Simulation summary

hydrolysis of the Si–O bond in the SiO2 cluster model Si(OSiH3)(OH)2-OSiH3 by H2O in aqueous solution, in neat water with 6 additional explicit waters, associative route; ωB97M-V/SMD//B3LYP-D4 (remark: this method missed its lab check; in ωB97M-V/SMD it lies below a neighboring minimum, so is no barrier from that side); Gibbs energy of the first transition state relative to the separated reactants (Si-O forms and H transfer, 25 °C): 73.4 kJ/mol; Gibbs energy of the third transition state relative to the separated reactants (Si-O breaks, 25 °C): 69.1 kJ/mol
amorphous phase of In-Ga-Zn-O with 3:1:1 cation stoichiometry, Zn atom (neighbours O at 1.96, 1.99 and 2.04 Å; H at 1.60 Å; nearest metal In at 3.06 Å; 1.6 Å from the defect) at an O vacancy holding one H (charge -1; as H on metal; the missing O was bonded to 2 In and 2 Zn; nearest metals Zn at 1.7 Å, In at 2.2 Å, Zn at 2.3 Å, In at 2.6 Å and Zn at 3.7 Å); LAK on r²SCAN geometries (remark: such values missed their lab check; a learned potential made the glass; it may ionize in a larger cell; metals trap two of the electrons, and in HSE06 such forms are almost never as stable as charge +1; the sign means little, as η is near 1); quadrupole coupling C_Q of ⁶⁷Zn: 19.8 MHz; field-gradient asymmetry η: 0.98
hafnon (hafnium silicate), Ni substitutional on Hf, ground-state configuration in each charge state; r²SCAN (remark: one charge would lose its carrier to a band; not checked against measurements); transition level above valence band (0/-1): -0.44 eV; pressure coefficient of the transition level's height above the valence band (0/-1): -24 meV/GPa; pressure coefficient of the transition level's depth below the conduction band (0/-1): 48 meV/GPa
Al diffusion along the Σ17 (530)[001] symmetric tilt grain boundary in bcc Mo; r²SCAN (remark: this method missed its lab check; may depend on the cell's width); migration barrier of the Al interstitial or interstitialcy (along [3-50]): 1.85 eV